Calculated properties

| Compound | Space group | Case | Theory | Result |
|---|---|---|---|---|
| cubic Cs₂PoCl₆ | #225 | - | rMS-RPBEl | V/N 42.2 Å³/atom |
| PtPd | Pmmn | - | PBEsol | resistivity ρ at 300 K 9.7 μΩ cm |
| triclinic In₂AlGa₃P₆ | #1 | - | r2SCAN+D3(BJ)-ATM | harmonic mean of the directional hole effective masses 0.240 m0 |
| tetragonal Zn₃S₂Se | #119 | biaxial ε_∥ = -1%, (100) plane | Stillinger-Weber (force field) | ΔE vs. the undeformed cell 1.648 meV atom⁻¹; average of the two in-plane principal stresses (tension taken as positive) -1.288 GPa |
| rhombohedral indium monosulfide (InS) | #166 | -3% (0001) biaxial strain, out-of-plane dimension fixed | r2SCAN+D3(BJ) | lowest ω_opt(Γ) (< 0 if imaginary) 48.48 cm^-1 |
| trigonal Si₁₁C | #156 | - | r2SCAN | ΔH_f 0.18 eV/atom |
| Mg2Cd5Se2Te5 | R3m | - | B1WC | theoretical band gap E_g 1.29 eV |
| rhombohedral Ti₂CuAl₃ | #166 | - | PBEsol | C13 66.23 GPa; C33 271.2 GPa; C44 93.27 GPa; largest local magnetic moment (spin contribution) 0.131 μB; VRH Poisson's ratio 0.197; v_L (polycrystal) 7.597 km s⁻¹ |